Calculated properties

At the r2SCAN level, Ge on Cu's site at the extrinsic stacking fault on (111) in Cu (Fm-3m) (remark: this method missed its lab check) shows a change in fault energy per 1% of sites, estimated for a dilute random solid solution of -10.0 mJ/m².